{"formula": "amorphous SiO2 with 4.1 OH/nm²", "case": "band of the bend of OH bonded to Si (the 2nd highest in wavenumber of 3 such; 2 modes per cell) at the reacting site before the step O-H* + O-MoOCl3* → (O)2MoOCl2* + HCl (earlier: MoOCl4 binds at O-H and loses Cl as HCl), A_cell = 1.5 nm²", "xc": "rev-vdW-DF2", "remark": "such values missed their lab check in r2SCAN+rVV10; one small patch, and a learned potential made the glass", "harmonic wavenumber (intensity-weighted mean) [cm-1]": 867}